{"formula": "diamond cubic silicon", "case": "Au on a lattice site (AuSi)", "xc": "DD-RSH-CAM", "nearest-neighbour Au–Si distance, charge state +1 [Å]": 2.40, "off-center distance of the Au dopant, charge state +1 [Å]": 0.18, "nearest-neighbour Au–Si distance, charge state 0 [Å]": 2.38, "off-center distance of the Au dopant, charge state 0 [Å]": 0.15, "nearest-neighbour Au–Si distance, charge state -1 [Å]": 2.37, "off-center distance of the Au dopant, charge state -1 [Å]": 0.11}